DFT results

Within DFT-r2SCAN, ZnTe (P3m1) is found to have a calculated band gap of 1.80 eV. Experimentally, ZnTe (F-43m) has a band gap of 2.26 eV (bulk).